Formula	Space group	Case	Functional	Result
ordered MgS₀.₂₅Se₀.₅Te₀.₂₅	Aem2	-	PET-OMat-S (machine-learned potential)	incompressibility 44 GPa
C₂Cl₄N₃P	Cmcm	at 1 GPa	GW (G0W0@PBEsol)	calculated E_g 5.8 eV